Calculated properties

AgGaAl2P2S2 in Pmc21; r2SCAN; shear modulus of elasticity 30 GPa; elastic modulus 80 GPa
tantalum pentoxide in I4/mmm; r2SCAN; shear modulus of elasticity 75 GPa; elastic modulus 199 GPa [measured: Ta2O5 (phase not stated): shear modulus 58 GPa (effective C44 of textured sputtered film, surface acoustic waves), Young's modulus 144 GPa (film, dual ion beam sputtered, after annealing)]
Li3Cd2SbO6 in C2/m; r2SCAN; shear modulus of elasticity 39 GPa; elastic modulus 102 GPa
Ga₆ThTe₈ in P3̄m1; r²SCAN+D4; shear modulus of elasticity 14 GPa; elastic modulus 34 GPa
MgCd₂Se₃ in Cmc2₁; r²SCAN+rVV10; shear modulus of elasticity 15 GPa; elastic modulus 41 GPa
Mn2HfO6 in P-31m; r2SCAN; shear modulus of elasticity 125 GPa; elastic modulus 321 GPa
Y₄Ru₃Pt₉ in Pm3̄m; r2SCAN; shear modulus of elasticity 80 GPa; elastic modulus 208 GPa
Zr₄Mn₃Fe₃Ni₂ in R3̄m; r2SCAN; shear modulus of elasticity 73 GPa; elastic modulus 181 GPa
Cu2B2O3I2 in C2; r2SCAN; shear modulus of elasticity 14 GPa; elastic modulus 34 GPa
TmTi₃₁C₃₂ in Cm; r2SCAN; shear modulus of elasticity 177 GPa; elastic modulus 426 GPa
IrIn₃ in Pnma; r2SCAN; shear modulus of elasticity 41 GPa; elastic modulus 109 GPa
Zr₃Ir₄ in R3̄; r2SCAN; shear modulus of elasticity 25 GPa; elastic modulus 72 GPa
Ti₃Ga₂B₄ in P6̄m2; r2SCAN; shear modulus of elasticity 99 GPa; elastic modulus 249 GPa
MoB2O6 in P-1; r2SCAN; shear modulus of elasticity 8 GPa; elastic modulus 19 GPa
K₂HgSe in Fm3̄m; r²SCAN+rVV10; shear modulus of elasticity 13 GPa; elastic modulus 34 GPa
Sc2CuS in Cmcm; r²SCAN+rVV10; shear modulus of elasticity 52 GPa; elastic modulus 132 GPa
gamma′-vanadium pentoxide; r2SCAN; shear modulus of elasticity 21 GPa; elastic modulus 52 GPa
Ba3Ir4Ge16 in I4/mmm; r²SCAN+rVV10; shear modulus of elasticity 31 GPa; elastic modulus 83 GPa
Pb5V3O13 in P-1; r²SCAN+U; shear modulus of elasticity 24 GPa; elastic modulus 64 GPa
Y₃NiSb₃ in P3̄m1; r2SCAN; shear modulus of elasticity 39 GPa; elastic modulus 99 GPa
double perovskite Sm₂NiMnO₆; r²SCAN+U; shear modulus of elasticity 87 GPa; elastic modulus 227 GPa
NdNiB in P4/nmm; r²SCAN+rVV10; shear modulus of elasticity 43 GPa; elastic modulus 107 GPa
LiLa₃Ta₂O₈F₄ in I4₁/a; r2SCAN; shear modulus of elasticity 30 GPa; elastic modulus 82 GPa
Ba₃Ti₁₄N₂₁ in P3; r2SCAN; shear modulus of elasticity 51 GPa; elastic modulus 138 GPa
CsZr₆Te₂ in I4/mmm; PBEsol; shear modulus of elasticity 32 GPa; elastic modulus 82 GPa
Cu₆GaO₈ in Immm; r²SCAN+U+rVV10; shear modulus of elasticity 30 GPa; elastic modulus 85 GPa
Sc₉Al in P6̄m2; r2SCAN; shear modulus of elasticity 36 GPa; elastic modulus 90 GPa
Cs₂NaYH₃F₃ in R3̄m; r2SCAN; shear modulus of elasticity 13 GPa; elastic modulus 32 GPa
CuZnAlS₃ in C222₁; r2SCAN; shear modulus of elasticity 35 GPa; elastic modulus 93 GPa
MnTi₃O₈ in P2/m; r²SCAN+U; shear modulus of elasticity 68 GPa; elastic modulus 183 GPa
Pd4Sb in P-1; r2SCAN; shear modulus of elasticity 31 GPa; elastic modulus 86 GPa
CsRh₂₈Te₄ in P4/mmm; r²SCAN+rVV10; shear modulus of elasticity 53 GPa; elastic modulus 128 GPa